Calculated properties

1. rhombohedral K5AuP2 in R-3m: r²SCAN elastic constant C33 59.33 GPa, elastic constant C44 4.78 GPa, Poisson's ratio (Hill average) 0.319, longitudinal speed of sound in a polycrystal 3.366 km/s, transverse speed of sound in a polycrystal 1.737 km/s, elastic Debye temperature 186.3 K
2. ZrFeSi in P4/nmm, on the lattice of LuFeSi: HSE06 elastic constant C33 159.2 GPa, elastic constant C44 64.45 GPa, Poisson's ratio (Hill average) 0.177, longitudinal speed of sound in a polycrystal 5.908 km/s, transverse speed of sound in a polycrystal 3.702 km/s, elastic Debye temperature 475.8 K
3. Mg3Pt2Cd2 in R-3m, on the lattice of Mg3Pt2In2: PBEsol elastic constant C33 106.0 GPa, elastic constant C44 19.28 GPa, Poisson's ratio (Hill average) 0.399, longitudinal speed of sound in a polycrystal 3.587 km/s, transverse speed of sound in a polycrystal 1.468 km/s, elastic Debye temperature 185.6 K
4. LaYNi4Ga2 in P-6m2: r²SCAN elastic constant C33 114.8 GPa, elastic constant C44 22.16 GPa, Poisson's ratio (Hill average) 0.331, longitudinal speed of sound in a polycrystal 4.433 km/s, transverse speed of sound in a polycrystal 2.228 km/s, elastic Debye temperature 287.7 K
5. trigonal Co2AuCuSn4 in P-3m1: PBEsol elastic constant C33 209.4 GPa, elastic constant C44 66.34 GPa, Poisson's ratio (Hill average) 0.321, longitudinal speed of sound in a polycrystal 4.312 km/s, transverse speed of sound in a polycrystal 2.214 km/s, elastic Debye temperature 281.2 K
6. trigonal SrH2S2 in P-3m1: r²SCAN+rVV10 elastic constant C33 20.20 GPa, elastic constant C44 7.75 GPa, Poisson's ratio (Hill average) 0.304
7. tetragonal Tl2MgCl2I2 in I4/mmm, at a pressure of 1.5 GPa: HSE06 elastic constant C33 47.87 GPa, elastic constant C44 5.79 GPa, Poisson's ratio (Hill average) 0.322, longitudinal speed of sound in a polycrystal 2.744 km/s, transverse speed of sound in a polycrystal 1.407 km/s, elastic Debye temperature 150.0 K
8. tetragonal AgRuNi2C in P4/mmm: PBEsol elastic constant C33 525.5 GPa, elastic constant C44 69.39 GPa, Poisson's ratio (Hill average) 0.326, longitudinal speed of sound in a polycrystal 6.077 km/s, transverse speed of sound in a polycrystal 3.090 km/s, elastic Debye temperature 455.7 K
9. CdAl2O4 in P-42m: PBEsol elastic constant C33 171.3 GPa, elastic constant C44 33.68 GPa, Poisson's ratio (Hill average) 0.346
10. tetragonal UMn2Sn2 in I4/mmm: PBEsol (remark: not the ground state) elastic constant C33 132.1 GPa, elastic constant C44 45.69 GPa, largest spin moment on one atom 2.423 μB, Poisson's ratio (Hill average) 0.377
11. tetragonal Co4ZnAl3 in P4/mmm: HSE06 elastic constant C33 334.8 GPa, elastic constant C44 155.2 GPa, Poisson's ratio (Hill average) 0.212, longitudinal speed of sound in a polycrystal 7.311 km/s, transverse speed of sound in a polycrystal 4.422 km/s, elastic Debye temperature 650.4 K
12. tetragonal LaIr2Sn2 in I4/mmm: HSE06 elastic constant C33 201.7 GPa, elastic constant C44 67.15 GPa, Poisson's ratio (Hill average) 0.283, longitudinal speed of sound in a polycrystal 4.282 km/s, transverse speed of sound in a polycrystal 2.356 km/s, elastic Debye temperature 279.7 K